DFT results

HSE06 + Boltzmann transport with a constant mean free path predicts that alpha-hafnium diantimonide (geometry optimized at the r²SCAN level, axis convention c < a < b) (remark: not checked against measurements) has a three-axis average of the transverse orbital MR at a field-mean free path product of 100 T nm of 4.0 %, a three-axis average of the transverse orbital MR at a field-mean free path product of 1000 T nm of 130 %, a longitudinal orbital MR ratio [ρ(B) − ρ(0)]/ρ(0) at Bℓ = 100 T nm, three-axis mean of 1.2 % and a longitudinal orbital MR ratio [ρ(B) − ρ(0)]/ρ(0) at Bℓ = 1000 T nm, three-axis mean of 13 %.
r2SCAN + Boltzmann transport with a constant mean free path gives BaPtSb (P-6m2) (geometry optimized at the r²SCAN level) (remark: not checked against measurements; without dispersion, so weakly bound layers or chains may lie too far apart) a three-axis average of the transverse orbital MR at a field-mean free path product of 100 T nm of 0.15 %, a three-axis average of the transverse orbital MR at a field-mean free path product of 1000 T nm of 8.9 %, a longitudinal orbital MR ratio [ρ(B) − ρ(0)]/ρ(0) at Bℓ = 100 T nm, three-axis mean of 0.057 % and a longitudinal orbital MR ratio [ρ(B) − ρ(0)]/ρ(0) at Bℓ = 1000 T nm, three-axis mean of 1.8 %.
r2SCAN + spin-orbit coupling + Boltzmann transport with a constant mean free path gives LaAg2In (Fm-3m) (r2SCAN structure) (remark: not checked against measurements; the lattice has imaginary phonons at 295 K in one or more functionals) a three-axis average of the transverse orbital MR at a field-mean free path product of 100 T nm of 1.7 %, a three-axis average of the transverse orbital MR at a field-mean free path product of 1000 T nm of 66 %, a longitudinal orbital MR ratio [ρ(B) − ρ(0)]/ρ(0) at Bℓ = 100 T nm, three-axis mean of 0.60 % and a longitudinal orbital MR ratio [ρ(B) − ρ(0)]/ρ(0) at Bℓ = 1000 T nm, three-axis mean of 14 %.
HSE06 + Boltzmann transport with a constant mean free path gives cubic Laves phase YRh2 (geometry optimized at the r²SCAN level) (remark: not checked against measurements) a three-axis average of the transverse orbital MR at a field-mean free path product of 100 T nm of 2.5 %, a three-axis average of the transverse orbital MR at a field-mean free path product of 1000 T nm of 61 %, a longitudinal orbital MR ratio [ρ(B) − ρ(0)]/ρ(0) at Bℓ = 100 T nm, three-axis mean of 0.75 % and a longitudinal orbital MR ratio [ρ(B) − ρ(0)]/ρ(0) at Bℓ = 1000 T nm, three-axis mean of 13 %.
r2SCAN + spin-orbit coupling + Boltzmann transport with a constant mean free path predicts that HfSiSe (hafnium silicon selenide) (P4/nmm) (geometry optimized at the r²SCAN level) (remark: not checked against measurements) has a three-axis average of the transverse orbital MR at a field-mean free path product of 100 T nm of 5.1 %, a three-axis average of the transverse orbital MR at a field-mean free path product of 1000 T nm of 140 %, a longitudinal orbital MR ratio [ρ(B) − ρ(0)]/ρ(0) at Bℓ = 100 T nm, three-axis mean of 2.9 % and a longitudinal orbital MR ratio [ρ(B) − ρ(0)]/ρ(0) at Bℓ = 1000 T nm, three-axis mean of 38 %.
PBEsol + Boltzmann transport with a constant mean free path predicts that CaAuSn (Imm2) (r2SCAN-optimized geometry with lattice parameters a < b < c) (remark: not checked against measurements) has a three-axis average of the transverse orbital MR at a field-mean free path product of 100 T nm of 1.2 %, a three-axis average of the transverse orbital MR at a field-mean free path product of 1000 T nm of 31 %, a longitudinal orbital MR ratio [ρ(B) − ρ(0)]/ρ(0) at Bℓ = 100 T nm, three-axis mean of 0.39 % and a longitudinal orbital MR ratio [ρ(B) − ρ(0)]/ρ(0) at Bℓ = 1000 T nm, three-axis mean of 6.5 %.
HSE06 + Boltzmann transport with a constant mean free path predicts that Fe2P-type Pd2Ge (geometry optimized at the r²SCAN level) (remark: not checked against measurements) has a three-axis average of the transverse orbital MR at a field-mean free path product of 100 T nm of 2.3 %, a three-axis average of the transverse orbital MR at a field-mean free path product of 1000 T nm of 53 %, a longitudinal orbital MR ratio [ρ(B) − ρ(0)]/ρ(0) at Bℓ = 100 T nm, three-axis mean of 0.71 % and a longitudinal orbital MR ratio [ρ(B) − ρ(0)]/ρ(0) at Bℓ = 1000 T nm, three-axis mean of 13 %.
HSE06 + Boltzmann transport with a constant mean free path predicts that Ca2Cu (Pnma) (r2SCAN-optimized geometry with lattice parameters b < a < c) (remark: not checked against measurements; without dispersion, so weakly bound layers or chains may lie too far apart) has a three-axis average of the transverse orbital MR at a field-mean free path product of 100 T nm of 4.9 %, a three-axis average of the transverse orbital MR at a field-mean free path product of 1000 T nm of 97 %, a longitudinal orbital MR ratio [ρ(B) − ρ(0)]/ρ(0) at Bℓ = 100 T nm, three-axis mean of 2.1 % and a longitudinal orbital MR ratio [ρ(B) − ρ(0)]/ρ(0) at Bℓ = 1000 T nm, three-axis mean of 32 %.
r2SCAN + spin-orbit coupling + Boltzmann transport with a constant mean free path gives L12 ScPd3 (Pm-3m) (r2SCAN structure) (remark: not checked against measurements) a three-axis average of the transverse orbital MR at a field-mean free path product of 100 T nm of 0.69 %, a three-axis average of the transverse orbital MR at a field-mean free path product of 1000 T nm of 26 %, a longitudinal orbital MR ratio [ρ(B) − ρ(0)]/ρ(0) at Bℓ = 100 T nm, three-axis mean of 0.26 % and a longitudinal orbital MR ratio [ρ(B) − ρ(0)]/ρ(0) at Bℓ = 1000 T nm, three-axis mean of 9.6 %.
r2SCAN + Boltzmann transport with a constant mean free path gives YMgIn (P-62m) (geometry optimized at the r²SCAN level) (remark: not checked against measurements) a three-axis average of the transverse orbital MR at a field-mean free path product of 100 T nm of 1.8 %, a three-axis average of the transverse orbital MR at a field-mean free path product of 1000 T nm of 97 %, a longitudinal orbital MR ratio [ρ(B) − ρ(0)]/ρ(0) at Bℓ = 100 T nm, three-axis mean of 0.42 % and a longitudinal orbital MR ratio [ρ(B) − ρ(0)]/ρ(0) at Bℓ = 1000 T nm, three-axis mean of 10 %.
PBEsol + Boltzmann transport with a constant mean free path gives rhodplumsite (Rh3Pb2S2) (geometry optimized at the r²SCAN level) (remark: not checked against measurements) a three-axis average of the transverse orbital MR at a field-mean free path product of 100 T nm of 1.8 %, a three-axis average of the transverse orbital MR at a field-mean free path product of 1000 T nm of 44 %, a longitudinal orbital MR ratio [ρ(B) − ρ(0)]/ρ(0) at Bℓ = 100 T nm, three-axis mean of 1.3 % and a longitudinal orbital MR ratio [ρ(B) − ρ(0)]/ρ(0) at Bℓ = 1000 T nm, three-axis mean of 29 %.
PBEsol + Boltzmann transport with a constant mean free path predicts that ScPtIn (P-62m) (geometry optimized at the r²SCAN level) (remark: not checked against measurements) has a three-axis average of the transverse orbital MR at a field-mean free path product of 100 T nm of 1.1 %, a three-axis average of the transverse orbital MR at a field-mean free path product of 1000 T nm of 26 %, a longitudinal orbital MR ratio [ρ(B) − ρ(0)]/ρ(0) at Bℓ = 100 T nm, three-axis mean of 0.47 % and a longitudinal orbital MR ratio [ρ(B) − ρ(0)]/ρ(0) at Bℓ = 1000 T nm, three-axis mean of 9.3 %.
HSE06 + Boltzmann transport with a constant mean free path gives SrPd2Ge2 (I4/mmm) (r2SCAN structure) (remark: not checked against measurements) a three-axis average of the transverse orbital MR at a field-mean free path product of 100 T nm of 1.4 %, a three-axis average of the transverse orbital MR at a field-mean free path product of 1000 T nm of 36 %, a longitudinal orbital MR ratio [ρ(B) − ρ(0)]/ρ(0) at Bℓ = 100 T nm, three-axis mean of 0.78 % and a longitudinal orbital MR ratio [ρ(B) − ρ(0)]/ρ(0) at Bℓ = 1000 T nm, three-axis mean of 17 %.
r2SCAN + Boltzmann transport with a constant mean free path predicts that CsCl-type ScAg (geometry optimized at the r²SCAN level) (remark: not checked against measurements) has a three-axis average of the transverse orbital MR at a field-mean free path product of 100 T nm of 0.96 %, a three-axis average of the transverse orbital MR at a field-mean free path product of 1000 T nm of 21 %, a longitudinal orbital MR ratio [ρ(B) − ρ(0)]/ρ(0) at Bℓ = 100 T nm, three-axis mean of 0.30 % and a longitudinal orbital MR ratio [ρ(B) − ρ(0)]/ρ(0) at Bℓ = 1000 T nm, three-axis mean of 6.1 %.
LAK + Boltzmann transport with a constant mean free path gives HfAu3 (Pmmn) (DFT-r2SCAN optimised structure, a0 < c0 < b0) (remark: not checked against measurements) a three-axis average of the transverse orbital MR at a field-mean free path product of 100 T nm of 1.8 %, a three-axis average of the transverse orbital MR at a field-mean free path product of 1000 T nm of 38 %, a longitudinal orbital MR ratio [ρ(B) − ρ(0)]/ρ(0) at Bℓ = 100 T nm, three-axis mean of 0.86 % and a longitudinal orbital MR ratio [ρ(B) − ρ(0)]/ρ(0) at Bℓ = 1000 T nm, three-axis mean of 15 %.
r2SCAN + Boltzmann transport with a constant mean free path predicts that LiRhAl2 (Fm-3m) (geometry optimized at the r²SCAN level) (remark: not checked against measurements) has a three-axis average of the transverse orbital MR at a field-mean free path product of 100 T nm of 0.37 %, a three-axis average of the transverse orbital MR at a field-mean free path product of 1000 T nm of 15 %, a longitudinal orbital MR ratio [ρ(B) − ρ(0)]/ρ(0) at Bℓ = 100 T nm, three-axis mean of 0.23 % and a longitudinal orbital MR ratio [ρ(B) − ρ(0)]/ρ(0) at Bℓ = 1000 T nm, three-axis mean of 9.6 %.
PBEsol + Boltzmann transport with a constant mean free path gives ScOsB2 (Pnma) (r2SCAN-optimized geometry with lattice parameters b < a < c) (remark: not checked against measurements) a three-axis average of the transverse orbital MR at a field-mean free path product of 100 T nm of 1.9 %, a three-axis average of the transverse orbital MR at a field-mean free path product of 1000 T nm of 52 %, a longitudinal orbital MR ratio [ρ(B) − ρ(0)]/ρ(0) at Bℓ = 100 T nm, three-axis mean of 1.1 % and a longitudinal orbital MR ratio [ρ(B) − ρ(0)]/ρ(0) at Bℓ = 1000 T nm, three-axis mean of 19 %.
r2SCAN + spin-orbit coupling + Boltzmann transport with a constant mean free path predicts that LaPd2In (P6_3/mmc) (geometry optimized at the r²SCAN level) (remark: not checked against measurements) has a three-axis average of the transverse orbital MR at a field-mean free path product of 100 T nm of 3.0 %, a three-axis average of the transverse orbital MR at a field-mean free path product of 1000 T nm of 65 %, a longitudinal orbital MR ratio [ρ(B) − ρ(0)]/ρ(0) at Bℓ = 100 T nm, three-axis mean of 1.2 % and a longitudinal orbital MR ratio [ρ(B) − ρ(0)]/ρ(0) at Bℓ = 1000 T nm, three-axis mean of 16 %.
LAK + Boltzmann transport with a constant mean free path gives KRh2P2 (I4/mmm) (r2SCAN structure) (remark: not checked against measurements) a three-axis average of the transverse orbital MR at a field-mean free path product of 100 T nm of 0.61 %, a three-axis average of the transverse orbital MR at a field-mean free path product of 1000 T nm of 27 %, a longitudinal orbital MR ratio [ρ(B) − ρ(0)]/ρ(0) at Bℓ = 100 T nm, three-axis mean of 0.35 % and a longitudinal orbital MR ratio [ρ(B) − ρ(0)]/ρ(0) at Bℓ = 1000 T nm, three-axis mean of 15 %.
r2SCAN + Boltzmann transport with a constant mean free path predicts that ScOsGe (P-62m) (geometry optimized at the r²SCAN level) (remark: not checked against measurements) has a three-axis average of the transverse orbital MR at a field-mean free path product of 100 T nm of 0.96 %, a three-axis average of the transverse orbital MR at a field-mean free path product of 1000 T nm of 44 %, a longitudinal orbital MR ratio [ρ(B) − ρ(0)]/ρ(0) at Bℓ = 100 T nm, three-axis mean of 0.60 % and a longitudinal orbital MR ratio [ρ(B) − ρ(0)]/ρ(0) at Bℓ = 1000 T nm, three-axis mean of 23 %.
PBEsol + Boltzmann transport with a constant mean free path predicts that AuBe (P2_13) (geometry optimized at the r²SCAN level) (remark: not checked against measurements) has a three-axis average of the transverse orbital MR at a field-mean free path product of 100 T nm of 1.9 %, a three-axis average of the transverse orbital MR at a field-mean free path product of 1000 T nm of 62 %, a longitudinal orbital MR ratio [ρ(B) − ρ(0)]/ρ(0) at Bℓ = 100 T nm, three-axis mean of 0.89 % and a longitudinal orbital MR ratio [ρ(B) − ρ(0)]/ρ(0) at Bℓ = 1000 T nm, three-axis mean of 23 %.
r2SCAN + spin-orbit coupling + Boltzmann transport with a constant mean free path predicts that BaNi2Si2 (Cmcm) (r2SCAN-optimized geometry with lattice parameters b < a < c) (remark: not checked against measurements) has a three-axis average of the transverse orbital MR at a field-mean free path product of 100 T nm of 1.0 %, a three-axis average of the transverse orbital MR at a field-mean free path product of 1000 T nm of 17 %, a longitudinal orbital MR ratio [ρ(B) − ρ(0)]/ρ(0) at Bℓ = 100 T nm, three-axis mean of 0.34 % and a longitudinal orbital MR ratio [ρ(B) − ρ(0)]/ρ(0) at Bℓ = 1000 T nm, three-axis mean of 5.2 %.
PBEsol + Boltzmann transport with a constant mean free path gives PdPb2 (I4/mcm) (geometry optimized at the r²SCAN level) (remark: not checked against measurements) a three-axis average of the transverse orbital MR at a field-mean free path product of 100 T nm of 2.8 %, a three-axis average of the transverse orbital MR at a field-mean free path product of 1000 T nm of 64 %, a longitudinal orbital MR ratio [ρ(B) − ρ(0)]/ρ(0) at Bℓ = 100 T nm, three-axis mean of 1.8 % and a longitudinal orbital MR ratio [ρ(B) − ρ(0)]/ρ(0) at Bℓ = 1000 T nm, three-axis mean of 27 %.
HSE06 + Boltzmann transport with a constant mean free path gives La3B2N4 (Immm) (r2SCAN-optimized geometry with lattice parameters a < b < c) (remark: not checked against measurements) a three-axis average of the transverse orbital MR at a field-mean free path product of 100 T nm of 0.40 %, a three-axis average of the transverse orbital MR at a field-mean free path product of 1000 T nm of 16 %, a longitudinal orbital MR ratio [ρ(B) − ρ(0)]/ρ(0) at Bℓ = 100 T nm, three-axis mean of 0.099 % and a longitudinal orbital MR ratio [ρ(B) − ρ(0)]/ρ(0) at Bℓ = 1000 T nm, three-axis mean of 5.4 %.